DFT results

ordered Hf₀.₅Ti₁.₅Al in P3̄m1; DFT (r2SCAN); shear modulus 75.3 GPa; Young's modulus (Y) 187 GPa; Poisson's ratio ν 0.24; theoretical density 6.02 g/cm³; bulk modulus under hydrostatic loading 120 GPa; A_U 0.08
MgC₂ in P4₂/mnm; DFT (r2SCAN); m_h (∥ ab) 1.8 m0; hole effective mass along the c axis 1.2 m0
Pt₃SrBa₇ in Cm; r2SCAN+rVV10; product of resistivity and electron mean free path along the least favourable axis 64.3 ×10⁻¹⁶ Ω m²
Ti₄C₂SbAs in P6̄m2; DFT (r2SCAN); real dielectric function ε_1(633 nm) -1.3; ε_2 at 633 nm 18
CaMgGa2 in Pnma; DFT (r2SCAN); real dielectric function ε_1(633 nm) 0.53; ε_2 at 633 nm 17
Ir₂RuCoO₈ in Cmmm; r2SCAN+U; DOS at the Fermi level 0.14 per eV per atom
Ho₂O₂Se in P3̄m1; DFT (r2SCAN); electron effective mass 0.63 m0
Gd4Ga2O9 in P21/c; DFT (r2SCAN); compression modulus 117 GPa
Al₂GaPt₉ in P4/mmm; DFT (r2SCAN); N_5d(E_F) of Pt in states/(eV·Pt atom) 0.77; N_4s(E_F) of Ga in states/(eV·Ga atom) 0.091; N_4p(E_F) of Ga in states/(eV·Ga atom) 0.15; N_3p(E_F) of Al in states/(eV·Al atom) 0.14
PtCs₂Br₂F₄ in I4/mmm; r2SCAN+rVV10; avg. Bader vol. (Cs) 34.7 Å^3; avg. Bader vol. (Pt) 13.3 Å^3; avg. Bader vol. (Br) 32.4 Å^3; avg. Bader vol. (F) 15.3 Å^3
Zr₂Ba₂O₅ in P4/mmm; DFT (r2SCAN); ω_p 0.84 eV; Fermi velocity v_F (rms) 3.20 ×10⁵ m/s; ρλ 238 ×10⁻¹⁶ Ω m²; lowest Drude plasma frequency 0.80 eV; max. plasma freq. 0.86 eV; resistivity–mean free path product along the best axis 228 ×10⁻¹⁶ Ω m²
Al₂ScLa in P4/mmm; DFT (r2SCAN); ω_p 3.82 eV; Fermi velocity v_F (rms) 5.25 ×10⁵ m/s; ρλ 18.7 ×10⁻¹⁶ Ω m²; lowest Drude plasma frequency 3.39 eV; max. plasma freq. 4.02 eV; resistivity–mean free path product along the best axis 17.1 ×10⁻¹⁶ Ω m²